DFT results

Crystal, Symmetry, Case, Theory, Remark, Result
β-Si₃N₄, "P6₃/m, #176", "C–B defect pair (C_{Si}–B_{Si}), charge +1, spin 1, about Cs symmetry, nucleus: N with 3 Si at 1.70 to 1.73 Å, 2.59 Å from the atom with the most spin", r2SCAN on HSE06 geometries, in a test radical the isotropic part was over 25% off the all-electron value, ¹⁴N isotropic hyperfine coupling constant 4.06 MHz; dipolar hyperfine coupling T of ¹⁴N (A∥ = A_iso + 2T) 2.54 MHz
wurtzite GaN, P63mc, "vacancy of N, charge 0, spin 1/2, about Cs symmetry, nucleus: N with 4 Ga at 1.94 to 1.95 Å, 1.95 Å from the atom with the most spin", hybrid DFT (HSE06), -, ¹⁴N isotropic hyperfine coupling constant 31.0 MHz; dipolar hyperfine coupling T of ¹⁴N (A∥ = A_iso + 2T) 2.96 MHz; ¹⁴N nuclear quadrupole coupling constant 0.16 MHz; EFG asymmetry parameter η 0.89; integrated spin magnetization in the atom's Voronoi volume 0.068 electrons; s-projected spin magnetization within the atom's PAW sphere 0.010 electrons
AlN, -, "C dopant on an Al site, charge -2, spin 1/2, about Cs symmetry, nucleus: N with 4 Al at 1.83 to 1.89 Å, 2.75 Å from the atom with the most spin", PBEsol on HSE06 geometries, this charge is never the stable one, ¹⁴N isotropic hyperfine coupling constant 7.16 MHz; dipolar hyperfine coupling T of ¹⁴N (A∥ = A_iso + 2T) 1.14 MHz; ¹⁴N nuclear quadrupole coupling constant -0.48 MHz; integrated spin magnetization in the atom's Voronoi volume 0.023 electrons
Si2N2O, Cmc21, "Al on Si's site next to a vacancy of O, charge 0, spin 1/2, about C1 symmetry, nucleus: N with 3 Si at 1.71 to 1.74 Å, 1.71 Å from the atom with the most spin, the highest in isotropic coupling's size of 3 such", DD-PBE0 on HSE06 geometries, this charge is never the stable one, ¹⁴N isotropic hyperfine coupling constant 23.4 MHz; dipolar hyperfine coupling T of ¹⁴N (A∥ = A_iso + 2T) 3.38 MHz; ¹⁴N nuclear quadrupole coupling constant -2.28 MHz; integrated spin magnetization in the atom's Voronoi volume 0.066 electrons